single Co adatom on Cu(100) with Au in a quarter of its top layer by r2SCAN+rVV10 (remark: the added element's arrangement is assumed) → nearest-neighbor Cu distance at the saddle point of the minimum-barrier hop 2.29 Å, transition-state height above the clean surface's topmost atom, for the lowest-barrier hop 1.77 Å, Bader charge in the transition state (TS) of the easiest hop 0.28 e, magnitude of the adatom's Hirshfeld magnetic moment (spin only) at the easiest hop's transition state 2.20 μB